| Formula | System | Functional | Remark | dTS(Hf–O) of the bond cleaved in the reaction [Å] | Lower bound on the imaginary frequency along the reaction coordinate at the transition state [cm-1] |
|---|---|---|---|---|---|
| bare NiAl(110) | reaction Hf(MeCp)2Me(OMe) → Hf(MeCp)2Me* + OMe* (Hf(MeCp)2Me(OMe) = methoxo(methyl)bis(methylcyclopentadienyl)hafnium), 0.92 nm² cell | r2SCAN+rVV10 | crowded by its periodic images | 3.97 | 64 |